Simulation summary

r2SCAN+rVV10 predicts that 1T-VSe2 in P-3m1 has a density of 5.62 g/cm³, an energy above competing phases of 12 meV/atom, a cohesive energy of 4.28 eV/atom and a states at Fermi level of 0.46 per eV per atom. r2SCAN+rVV10 predicts that triclinic S5 W1 Zr1 in P1 has a volume of 20.3 Å³ per atom. r2SCAN+rVV10 predicts that monoclinic As3 Ga1 Ni3 in Cm has a density of 7.57 g/cm³, an energy above competing phases of 101 meV/atom, a cohesive energy of 4.11 eV/atom and a states at Fermi level of 0.37 per eV per atom. r2SCAN predicts that orthorhombic C1 Ta1 Ti2 in Cmmm has a formation energy of -0.47 eV per atom. r2SCAN+rVV10 gives monoclinic Cu2 Mo2 S5 in C2/m a formation energy of -0.44 eV per atom. r2SCAN+U gives LaCo2AlO5 in P3c1 a density of 5.86 g/cm³. G0W0 from r2SCAN predicts that monoclinic Cs4 In1 Li1 Sn3 in Cc (start: r²SCAN) has a least direct gap by G0W0 from r2SCAN of 1.54 eV and an excess of the least direct gap over the band gap by G0W0 from r2SCAN of 0.00 eV. r2SCAN+rVV10 predicts that monoclinic Cs1 Fe1 Se2 in C2/m has a net magnetic moment of 0.00 μB per atom. r2SCAN gives monoclinic Ag2 Al1 Ga1 O4 in Pc a density of 5.93 g/cm³, an energy above competing phases of 90 meV/atom and a cohesive energy of 4.65 eV/atom. r2SCAN+rVV10 predicts that PmP2O6Br in P21 has a density of 4.01 g/cm³ and an energy above competing phases of 33 meV/atom. r2SCAN gives monoclinic Ga3 La1 O6 in C2/c a volume of 12.3 Å³ per atom. PBEsol gives a (11-22) slab of hexagonal Ba1 Co1 Pd4 in P-6m2 a surface energy of 1.42 J/m².